Calculated properties

According to r2SCAN+rVV10, a top Zr atom (originally bonded to 6 F; already out on the surface, 6.4 Å from its lattice site) carrying 2 CF3COO (the surface has 2 F fewer) on m-ZrO₂(-111) fluorinated to 18.0 F per nm² (in a rebuilt form of the surface, 1.33 nm² cell) (remark: the surface has many rebuilt forms, and lower ones may exist; the surface is metastable, as it has a lower form) has a Bader charge of the Zr atom of 2.84 e, a total Bader charge of the ligands of -1.43 e, an outward displacement of the Zr atom of -0.25 Å, a length of the Zr atom's shortest bond to the surface of 2.13 Å and a number of the Zr atom's remaining bonds to the surface of 3.
According to r2SCAN + transition-state theory, H_i defect in amorphous In-Ga-Zn oxide, cation ratio In:Ga:Zn = 2:1:1 (171-atom sample no. 3) (remark: a learned potential made the glass; not checked against measurements) has a ratio of the proton's diffusivity to the deuteron's (at 100 °C) of 4.1, a ratio of the proton's diffusivity to the deuteron's (at 200 °C) of 2.6, a ratio of the proton's diffusivity to the deuteron's (at 300 °C) of 2.1 and a ratio of the proton's diffusivity to the deuteron's (at 400 °C) of 1.9.